crystal  space group  system  method  remark  result
Zn$_{2}$GeSiN$_{4}$  Pc  ε$_{biax}$ = +3% in the (010) plane  DFT-PBEsol  -  maximum first-shell Zn–neighbour separation r$_{max}$ 2.096 Å; lattice strain Δd/d$_{0}$ of the (010) planes -1.820 %
MgZn$_{2}$O$_{3}$  Cm  ε$_{biax}$ = -1.2% in the (100) plane  DFT-PBEsol  -  maximum first-shell Zn–neighbour separation r$_{max}$ 1.982 Å; lattice strain Δd/d$_{0}$ of the (100) planes 1.405 %
CdZn$_{2}$O$_{3}$  Cm  [100] axis strained uniaxially by +1.5%  DFT-PBEsol  -  maximum first-shell Zn–neighbour separation r$_{max}$ 2.023 Å; avg. transverse strain ε$_{T}$ -0.536 %
Mg4CdZnO6  P2/m  at 16 GPa  DFT-PBEsol  -  maximum first-shell Zn–neighbour separation r$_{max}$ 2.164 Å; volumetric change -8.037 %
CaMgZn$_{4}$As$_{4}$  P2/m  ε$_{biax}$ = -3.6% in the (001) plane  DFT-PBEsol  -  maximum first-shell Zn–neighbour separation r$_{max}$ 2.910 Å; lattice strain Δd/d$_{0}$ of the (001) planes 2.551 %
ordered ZnSe$_{0.2}$Te$_{0.8}$  Imm2  ε$_{biax}$ = +0.75% in the (001) plane  DFT-r2SCAN  -  maximum first-shell Zn–neighbour separation r$_{max}$ 2.659 Å; lattice strain Δd/d$_{0}$ of the (001) planes -0.860 %
CdHg2Zn2Te5  Imm2  -  DFT-PBEsol  -  maximum first-shell Zn–neighbour separation r$_{max}$ 2.661 Å
ZnSiO3  Imm2  -3% uniaxial strain along [010]  DFT-PBE  -  maximum first-shell Zn–neighbour separation r$_{max}$ 2.041 Å; avg. transverse strain ε$_{T}$ 0.570 %
Ba$_{2}$ZnSb$_{2}$  Ibam  ε$_{biax}$ = -0.5% in the (001) plane  DFT-PBEsol  -  maximum first-shell Zn–neighbour separation r$_{max}$ 2.752 Å; lattice strain Δd/d$_{0}$ of the (001) planes 0.213 %
MgZnO2  C2/m  -1% uniaxial strain along [001]  DFT-PBEsol  -  maximum first-shell Zn–neighbour separation r$_{max}$ 2.140 Å; avg. transverse strain ε$_{T}$ 0.270 %
Cu2ZnSnS3Se  P1  +1.2% uniaxial strain along [010]  DFT-r2SCAN  -  maximum first-shell Zn–neighbour separation r$_{max}$ 2.451 Å; avg. transverse strain ε$_{T}$ -0.464 %
ZnHgSSe  Pmm2  ε$_{biax}$ = +3% in the (001) plane  DFT-r2SCAN  -  maximum first-shell Zn–neighbour separation r$_{max}$ 2.477 Å; lattice strain Δd/d$_{0}$ of the (001) planes -4.076 %
CdZnSSe  Pmm2  [010] axis strained uniaxially by +3.6%  DFT-PBEsol  -  maximum first-shell Zn–neighbour separation r$_{max}$ 2.467 Å; avg. transverse strain ε$_{T}$ -1.207 %
Zn$_{2}$SnGeN$_{4}$  Pc  ε$_{biax}$ = -1.5% in the (010) plane  DFT-PBE  -  maximum first-shell Zn–neighbour separation r$_{max}$ 2.118 Å; lattice strain Δd/d$_{0}$ of the (010) planes 1.173 %
ZnV2O6  C2  at 5 GPa  DFT-PBEsol  -  maximum first-shell Zn–neighbour separation r$_{max}$ 2.182 Å; volumetric change -21.50 %
MnNiZn$_{2}$Te$_{4}$  Pmm2  ε$_{biax}$ = -1% in the (001) plane  DFT-PBE  doubtful  maximum first-shell Zn–neighbour separation r$_{max}$ 2.674 Å; lattice strain Δd/d$_{0}$ of the (001) planes 1.444 %